Simulation summary

Task: estimate the HSE06 result for Mg3ZnO4 in No. 221.
Answer: calculated Eg (direct) 5.36 eV

Task: estimate the r²SCAN result for the (20-23) facet of TiCo6Ge6 in No. 191.
Answer: γ_surf 1.71 J m⁻²

Q: What does r2SCAN+rVV10 give for Ag3InF6 in R-3?
A: The magnetization M is 0.00 μB/atom.

Task: estimate the r²SCAN result for Li5Ta6Se12 in No. 157.
Answer: shear modulus G 44 GPa and modulus of elasticity in tension 108 GPa